## Ca2Mg3Pd2 (space group C2/m), (001) biaxial strain, ε = -1%
HSE06 results
calculated energy gap: 0.00 eV

## BeIn2SiN4 (space group I-42m)
HSE06 results
calculated lowest direct bandgap: 2.526 eV

## ReAg8 (space group I4/mmm)
PBEsol results
single-crystal elastic constant C13: 127.7 GPa
single-crystal elastic constant C33: 139.4 GPa
single-crystal elastic constant C44: 69.00 GPa
maximum atom-resolved spin moment: 1.328 μB
ν_VRH: 0.390
polycrystalline longitudinal elastic wave velocity v_l: 3.848 km/s

## Cu2ZnSnSeSTe2 (space group Cm)
HSE06 results
remark: doubtful
calculated lowest direct bandgap: 0.487 eV

## Pb4SnSe2Te3 (space group R3m)
HSE06 results
calculated energy gap: 0.70 eV

## LaCu3B (space group Pm-3m)
WC results
electronic density of states near the Fermi level (within about 0.2 eV): 0.561 states/eV per atom

## TaMoAsP (space group Imm2), in the unit cell of TaNbAsP
PBEsol results
remark: doubtful
intraband plasma frequency ω_p (isotropic average): 3.951 eV

## CdHgO2 (space group P4/mmm)
r²SCAN results
ρ: 10.45 g cm⁻³
average nearest-neighbor distance: 2.385 Å
average distance from Cd to its 6 nearest neighbors: 2.393 Å
average distance from Hg to its 6 nearest neighbors: 2.393 Å

## Cu3Pt (space group Pm-3m)
MS2 results
remark: doubtful
average v_F: 4.683 10⁵ m/s

## Ca2Rh (space group Fm-3m)
PBEsol results
incompressibility: 44 GPa

## CoAl2 (space group Fm-3m)
RPA@r2SCAN results
ΔE_f: -0.21 eV/atom

## Zn5NiO6 (space group C2/m)
PBEsol results
remark: doubtful
hole eff. mass (directional harmonic avg.): 1.105 m_e

## FePt3B2 (space group Fmm2)
AM05 results
calculated energy gap: 0.00 eV

## Al4N3As (space group Pmm2)
PET-OMat-S (machine-learned potential) results
ΔE_f: -0.96 eV/atom

## TiRhCuAl (space group F-43m)
HSE06 results
calculated energy gap: 0.00 eV

## ordered Al0.5In1.5S3 (space group Cm)
HSE06 results
average distance from In to its 4 nearest neighbors: 2.487 Å
average distance from Al to its 4 nearest neighbors: 2.272 Å